Calculated properties

r2SCAN gives orthorhombic In3YLa (Cmcm, orthorhombic) a mean Bader basin volume (La) of 25.5 Å³, a mean Bader basin volume (Y) of 19.9 Å³ and a mean Bader basin volume (In) of 31.6 Å³.
r2SCAN predicts that monoclinic MnVSi4 (C2/m, monoclinic) has a mean Bader basin volume (V) of 9.4 Å³, a mean Bader basin volume (Mn) of 10.8 Å³ and a mean Bader basin volume (Si) of 12.9 Å³.
r2SCAN predicts that NpIr5P2 (Immm) has a mean Bader basin volume (Np) of 18.2 Å³, a mean Bader basin volume (Ir) of 16.5 Å³ and a mean Bader basin volume (P) of 11.4 Å³.
r2SCAN gives Mn3Ga4 (C2/m) a mean Bader basin volume (Mn) of 13.0 Å³ and a mean Bader basin volume (Ga) of 17.4 Å³.
r2SCAN gives hexagonal Hf4ZnN3 (P63/mmc, hexagonal) a mean Bader basin volume (Zn) of 21.5 Å³, a mean Bader basin volume (Hf) of 12.7 Å³ and a mean Bader basin volume (N) of 12.0 Å³.
r2SCAN gives BaCu6Al12 (R-3m) a mean Bader basin volume (Ba) of 28.8 Å³, a mean Bader basin volume (Cu) of 27.6 Å³ and a mean Bader basin volume (Al) of 11.0 Å³.
r2SCAN predicts that Nb2FeB2 (P4/mbm) has a mean Bader basin volume (Nb) of 12.4 Å³, a mean Bader basin volume (Fe) of 12.0 Å³ and a mean Bader basin volume (B) of 10.2 Å³.
r²SCAN+rVV10 gives IrAsS4 (C2/m) a mean Bader basin volume (Ir) of 15.2 Å³, a mean Bader basin volume (As) of 12.7 Å³ and a mean Bader basin volume (S) of 21.9 Å³.